ωB97M-V//PBE0-D3(BJ) run on gas-phase reaction Al(CH3CH(CH2)CH3)2(CH3) → Al(CH3CH(CH2)CH3)(CH3)2 + CH3CHCH2 (remark: this method missed its lab check on main-group barriers) finished: activation enthalpy ΔH‡ at 298 K, one step = 149.3 kJ/mol
HSE06 on r²SCAN geometries run on amorphous In-Ga-Zn oxide (In:Ga:Zn = 1:4:1), interstitial H (charge 0; as H on metal; nearest metals Zn at 1.7 Å, Ga at 2.1 Å, Ga at 2.6 Å, Ga at 2.7 Å and Ga at 3.1 Å) (remark: not checked against measurements; a learned potential made the glass; this form is never the stable one in HSE06) finished: rms EPR linewidth ΔB_rms (whole pattern, In, Ga and H hyperfine structure) = 19.5 mT, standard deviation of the full EPR spectrum due to In, Ga and H hyperfine splittings excluding the largest-contributing nucleus = 4.4 mT, spin participation ratio (as a fraction of a cell of about 170 atoms) = 0.030
ωB97X-D3(BJ) run on gaseous InMe2(OCH2CF3)⁺, doublet, cation of: dimethyl(2,2,2-trifluoroethoxo)indium finished: r(In-C) (center to ligand) = 2.086 Å, internuclear separation R(In–O) = 2.485 Å, θ(C–In–C) = 169 °, smallest angle between In–C and In–O bonds at the same In atom = 93 °, max. bond angle C-In-O = 98 °
r2SCAN meta-GGA run on beta-Si₃N₄, magnesium-for-silicon substitution adjacent to antisite silicon on the nitrogen sublattice (MgSi–SiN), charge -2, C1 but nearly Cs symmetry, local vibrational mode: the highest of 4 found about its light atoms, mostly of atoms other than the defect's Mg (remark: further local modes may be missing) finished: isotopic shift in harmonic frequency on replacing ¹⁴N with ¹⁵N at a site 1.88 Å from the defect's Mg = -31.1 1/cm
transition-state theory with Eckart tunneling on ωB97M-V//ωB97X-D3(BJ) run on gas-phase formation of Ti(SiH₃)I₃ and SiH₃I from TiI₄ and Si₂H₆ by silylation (remark: not checked against measurements) finished: log10(k_∞/k_coll) at 100 °C = -26.5, log10(k_∞/k_coll) at 200 °C = -22.0, log10(k_∞/k_coll) at 300 °C = -19.0, log10(k_∞/k_coll) at 400 °C = -16.8
ωB97M-V//r²SCAN+rVV10 run on O₂ adsorption complex on OH-covered amorphous HfO₂, with 6.7 OH groups/nm², not dissociated, surface concentration 0.84E14 cm-2 (remark: not checked against measurements; one small patch, and a learned potential made the glass) finished: binding energy to the surface (negative if bound) = -0.27 eV
LC-ωPBE-D3(BJ)/SMD//B3LYP-D4 run on reaction Sn(CH₃)(OH)₂-OSn(OH)₂CH₃ + HF (aqueous Sn–O cleavage, tin-oxo resist cluster model), pathway with the entering group first bound to the metal, at 1 M etchant with 3 more explicit waters (remark: this method missed its lab check; no saddle was found, so a constrained structure stands in for it; includes the metal's uptake of water; the metal may hold too few waters; forms with a further bridge, which can be much lower, were left out) finished: TS4 Gibbs energy ΔG referenced to the separate reactants at 25 °C (Sn–O bond rupture) = 0.1 kJ/mol
PBEsol on rescaled r²SCAN geometries run on Ru (P63/mmc), O trapped at a vacancy, O next to 3 Ru, including the vacancy's formation, O taken from H2O with release of H2 (remark: not checked against measurements) finished: dissolution energy neglecting zero-point vibrations = 4.17 eV, zero-point-corrected dissolution energy (zero-point term from r²SCAN) = 3.96 eV